When GeSbSe in #52 is calculated with r2SCAN+D4, the calculated band gap is 1.40 eV.
When ScMgZn2 in #225 is calculated with DFT-r2SCAN, the phonon-limited resistivity at 300 K along the best direction in r2SCAN is 9.80 μΩ cm, the ratio of the highest to the lowest resistivity by direction in r2SCAN is 1.00, the phonon-limited resistivity at 77 K by Ziman's formula in r2SCAN is 1.57 μΩ cm, the rise of the phonon-limited resistivity with temperature at 300 K in r2SCAN is 0.362 % per K, the Drude lifetime of the electrons at 300 K is 15.6 fs and the plasma energy in r2SCAN is 5.67 eV.
When CaAs2O6 in P-31m is calculated with DD-RSH-CAM with spin-orbit coupling, the calculated excess of the least direct gap over the band gap by DD-RSH-CAM is 0.26 eV.
We ran DFT-r2SCAN on Hf3TaC4 in #221 and found that its density is 13.13 g/cm³, its energy above competing phases is 15 meV/atom, its cohesive energy is 8.19 eV/atom and its states at Fermi level is 0.18 per eV per atom.
When In2SnTe3 in #164 is calculated with r2SCAN+rVV10, the net moment is 0.00 μB/atom.
We ran Boltzmann equation in r2SCAN, with Pt's mass set to 118.7 on Zn2Pt3O8 in C2/m (temperature: 300, mass of: Pt, mass: 118.7) and found that its share of the lattice thermal conductivity that is tunnelling between modes at 300 K by the Boltzmann equation in r2SCAN, with one element's mass changed is 0.70 %, its share of the heat-carrying phonons' scattering that is by four-phonon collisions at 300 K by the Boltzmann equation in r2SCAN, with one element's mass changed is 6.6 %, its free path beyond which half of the heat is carried at 300 K by the Boltzmann equation in r2SCAN, with one element's mass changed is 190.3 nm, its lattice thermal conductivity along a at 300 K by the Boltzmann equation in r2SCAN, with one element's mass changed is 13.83 W/(m K), its lattice thermal conductivity along b at 300 K by the Boltzmann equation in r2SCAN, with one element's mass changed is 39.22 W/(m K) and its lattice thermal conductivity along c at 300 K by the Boltzmann equation in r2SCAN, with one element's mass changed is 36.62 W/(m K).
We ran DFT-r2SCAN on Sr7Al6HfO18 in R-3 and found that its volume is 14.6 Å³/atom.
We ran derived from AMSET without the carriers' screening of phonons (r2SCAN's bands fitted to HSE06's, with spin-orbit coupling), and from the phonons' Boltzmann equation (r2SCAN+rVV10) on Ga3Te2Se in #63 (temperature: 300) and found that its peak figure of merit with electrons at 900 K for the lattice scaled from 300 K is 0.54.
When Y2Hf3N6 in #12 (temperature: 300) is calculated with DFT-HSE06, the lattice thermal conductivity along c at 300 K by the Boltzmann equation in HSE06 is 4.09 W/(m K).
When SrPa2B2O8 in #166 is calculated with r2SCAN+rVV10 (remark: the magnetic order is undecided), the net moment is 0.15 μB/atom.
When the (102) surface of Ga5Al3As8 in #81 is calculated with DFT-r2SCAN, the surface energy is 0.77 J/m2.
We ran r2SCAN+rVV10 on Cs4HgCdSn2 in #2 and found that its density is 4.73 g/cm³, its energy above competing phases is 61 meV/atom and its cohesive energy is 1.79 eV/atom.
We ran a learned potential, quasi-harmonic to first order, on a structure that the potential relaxed and DFT didn't on Cu6Mn13Ga5Te24 in #21 and found that its mean linear thermal expansion at 300 K by a learned potential is 6.0 10⁻⁶/K, its mean linear thermal expansion from 300 to 1000 K by a learned potential is 6.4 10⁻⁶/K, its mean Grüneisen parameter at 300 K by a learned potential is 0.63, its thermal pressure coefficient at 300 K by a learned potential is 0.86 MPa/K, its thermal expansion along a at 300 K by a learned potential is 9.3 10⁻⁶/K and its thermal expansion along b at 300 K by a learned potential is 7.7 10⁻⁶/K.
When Zn3BeSe4 in #215 is calculated with r2SCAN+rVV10, the energy of formation is -0.84 eV/atom.
We ran phonons alone in PBEsol, at 300 K, with spin-orbit coupling on ScRh2In in #225 and found that its phonon-limited resistivity at 300 K, with spin-orbit coupling is 9.13 μΩ cm and its mean free path of electrons at 300 K, with spin-orbit coupling is 38.5 nm.
When SrBeSi in P63/mmc is calculated with r2SCAN+rVV10, the volume is 21.5 Å³/atom.